{"compound": "Al2LuO6Y", "space_group": "I-42m", "method": "DFT (LDA)", "enthalpy of formation [eV/atom]": -3.6}
{"compound": "MnCoPtNi", "space_group": "Pmmm", "method": "DFT-PBE", "remark": "doubtful: it includes the strain energy of another functional's geometry", "enthalpy of formation [eV/atom]": -0.1}
{"compound": "LiInTe2 (lithium indium telluride)", "space_group": "P3m1", "method": "SCAN", "remark": "doubtful: it includes the strain energy of another functional's geometry", "enthalpy of formation [eV/atom]": -0.6}
{"compound": "HfTaTe4", "space_group": "P2/m", "method": "PET-OMat-S (machine-learned potential)", "remark": "doubtful: it includes the strain energy of another functional's geometry", "enthalpy of formation [eV/atom]": -0.6}